BiLa2 in I4/mmm, tetragonal by r²SCAN → density of states within about 0.2 eV of the Fermi level 1.252 states/eV per atom
hcp elemental ruthenium, +1.5% uniaxial deformation along [0001] by HSE06 → density of states within about 0.2 eV of the Fermi level 0.636 states/eV per atom, mean Fermi velocity 8.166 10⁵ m/s, uniaxial stress, positive in tension 9.659 GPa